- orthorhombic KNaSbNbO6 [#47]: PBE mean electron effective mass 0.29 electron masses
- tetragonal Pb3Ti2ZrO9 [#123]: revPBE mean electron effective mass 0.77 electron masses
- rhombohedral KLiTaNbO6 [#146]: PBEsol mean electron effective mass 0.85 electron masses
- PbSi3C4 [P3m1]: PBE mean electron effective mass 0.35 electron masses
- rhombohedral Mg3Al2O6 [#160], -1.6% isotropic strain within the (0001) plane: PBE+D3 mean electron effective mass 0.37 electron masses
- CaAl2TiO6 [R32]: PBE (remark: doubtful) mean electron effective mass 1.63 electron masses
- InGa3Se3S [P3m1]: LDA+SOC mean electron effective mass 0.10 electron masses
- orthorhombic In2SeS [#31]: PBEsol+SOC mean electron effective mass 0.32 electron masses
- tetragonal ZrSi4GeN8 [#82], +1.6% isotropic strain within the (001) plane: LDA mean electron effective mass 0.54 electron masses
- TlF [F-43m]: PBEsol mean electron effective mass 0.52 electron masses
- GeSi2 [C2/c], -2.4% biaxial strain in the (001) plane: PBE mean electron effective mass 0.25 electron masses
- tetragonal AlIn2GaAs4 [#111]: PBEsol (remark: doubtful: the gap is so narrow that the bands may be inverted) mean electron effective mass 0.02 electron masses
- monoclinic GeHf5N8 [#6]: PBE (remark: doubtful) mean electron effective mass 0.45 electron masses
- rhombohedral Hf3Si3N8 [#146]: PBE mean electron effective mass 0.91 electron masses
- HfZr2O6 [P-3m1]: LDA mean electron effective mass 0.82 electron masses
- trigonal Ga3P2As [#156], +3% shear deformation between [11-20] and [0001]: PBE+D3(BJ) mean electron effective mass 0.18 electron masses
- orthorhombic SnO2 (tin dioxide) [#60], in the unit cell of TiO2: PBE mean electron effective mass 0.25 electron masses [lab value: unstrained SnO2 (P42/mnm): electron mass 0.3 m_e (density-of-states)]
- tetragonal MgCu2O4 [#88], P = 6 GPa: revPBE+D3(BJ) mean electron effective mass 2.06 electron masses
- monoclinic InGa3P3As [#8], -2% isotropic strain within the (001) plane: LDA mean electron effective mass 0.08 electron masses
- wurtzite silicon carbide, -1.5% axial strain in the [0001] direction: r2SCAN mean electron effective mass 0.35 electron masses [lab value: unstrained SiC (α, P63mc): electron mass 0.6 m_e (averaged effective mass)]
- rhombohedral BiAlO3 [#160], P = 5 GPa: PBE mean electron effective mass 0.26 electron masses
- orthorhombic LiMnO2 (lithium manganese(III) oxide) [#70]: PBEsol (remark: doubtful) mean electron effective mass 1.73 electron masses
- Mg5ZnO6 [C2/m], +4.5% shear strain between [001] and [010]: PBE mean electron effective mass 0.33 electron masses
- trigonal Hg2SnF6 [#162]: PBE mean electron effective mass 0.39 electron masses
- trigonal In3GaTe4 [#156], -2% isotropic strain within the (0001) plane: r²SCAN+D3(BJ) mean electron effective mass 0.37 electron masses
- monoclinic Mo4SSe7 [#6], -2% axial strain in the [100] direction: GFN1-xTB (tight binding) (remark: doubtful: it relaxed to a cell whose proportions differ from the given one's by over 8%) mean electron effective mass 1.07 electron masses
- cubic LaAlO3 [Pm-3m], +1.6% biaxial strain in the (001) plane, other dimensions held: LDA mean electron effective mass 0.51 electron masses
- MgCr2O4 [I41/amd], +2% biaxial strain in the (001) plane: r2SCAN mean electron effective mass 0.92 electron masses
- w-boron nitride, -2.4% axial strain in the [1-100] direction: revPBE mean electron effective mass 0.42 electron masses
- orthorhombic BaSrZrTiO6 [#25]: PBE mean electron effective mass 0.67 electron masses
- HfZrGe2O8 [Cm], on the lattice of HfZrTi2O8: PBEsol mean electron effective mass 0.56 electron masses
- Ni2TiO4 [Fd-3m]: PBEsol mean electron effective mass 2.58 electron masses